Simulation summary

Ag$_{3}$Au$_{2}$Ga$_{2}$In$_{5}$ (space group Cm, no. 8) by optB88-vdW => density of states within about 0.4 eV of the Fermi level 0.322 states/eV per atom
ZrSi (zirconium monosilicide) (space group Cmcm, no. 63) by PBE+SOC => density of states within about 0.4 eV of the Fermi level 0.435 states/eV per atom
C$_{7}$Si$_{5}$ (space group Amm2, no. 38), pressurized to 0.5 GPa by r2SCAN+rVV10 => density of states within about 0.4 eV of the Fermi level 0.222 states/eV per atom
Mn$_{6}$ScSi$_{3}$Sn$_{3}$ (space group P$\bar{6}$m2, no. 187), biaxially strained by -1.2% in the (0001) plane by DFT (PBEsol) => density of states within about 0.4 eV of the Fermi level 0.636 states/eV per atom, spin polarisation near the Fermi level 12.82 %, largest spin moment on one atom 2.025 μB, energy relative to the unstrained cell 4.559 meV/atom, mean in-plane stress, positive in tension -3.953 GPa
RhCoAs (space group Pnma), +3.6% uniaxial strain along [010] by DFT (PBEsol) => density of states within about 0.4 eV of the Fermi level 0.860 states/eV per atom, spin polarisation near the Fermi level -18.97 %, largest spin moment on one atom 0.313 μB
IN$_{2}$PTa$_{2}$ (space group Pc, no. 7) by DFT (PBEsol) => density of states within about 0.4 eV of the Fermi level 0.391 states/eV per atom
In (indium) (space group R$\bar{3}$m, no. 166) by DFT (PBE) => density of states within about 0.4 eV of the Fermi level 0.455 states/eV per atom
RhCo (space group P63/mmc) by DFT (PBEsol) => density of states within about 0.4 eV of the Fermi level 1.350 states/eV per atom, spin polarisation near the Fermi level -19.89 %, largest spin moment on one atom 1.803 μB